First-principles data

CoGa4Al [I4/mcm], (211) surface, no spin | DFT (PBEsol) | E_surf 1.1 J/m²
Cr₈O₂₁ (011) [P-1] | r2SCAN+U | E_surf 0.3 J/m²
In₁₂AuLa₄ (100) [Im-3m] | DFT (r2SCAN) | E_surf 0.8 J/m²
RuTi₃ (001) [Immm] | DFT (r2SCAN) | E_surf 2.5 J/m²
Ga₂Si₂O₇ (001) [P2₁/c] | DFT (r2SCAN) | E_surf 0.9 J/m²
TcTa (210) [Pm-3m] | DFT (r2SCAN) | E_surf 3.5 J/m²
Pb₂Rb₂S₃ (100) [I2₁3] | r2SCAN+rVV10 | E_surf 0.4 J/m²
UMg3Ni8 [R3m], (10-11) surface | DFT (r2SCAN) | E_surf 1.8 J/m²
yttrium disulfide (101) [P2₁/c] | DFT (r2SCAN) | E_surf 0.7 J/m²
InCs₄I₅ (341) [P4] | r2SCAN+rVV10 | E_surf 0.2 J/m²
Hf₂MgN₃ (102) [Pnma] | DFT (r2SCAN) | E_surf 1.7 J/m²
Ga₄V₂Hf (001) [I4/mmm] | DFT (r2SCAN) | E_surf 1.8 J/m²
Ti₄BN₂ (131) [Cmcm] | DFT (r2SCAN) | E_surf 2.4 J/m²
Sn₂Zn₂AsP₃ (001) [C2] | DFT (r2SCAN) | E_surf 0.8 J/m²
SnHgAg₂Se₂S₂ (011) [C2] | r2SCAN+rVV10 | E_surf 0.4 J/m²
tetragonal strontium nickel molybdate (101) | r2SCAN+U | E_surf 1.2 J/m²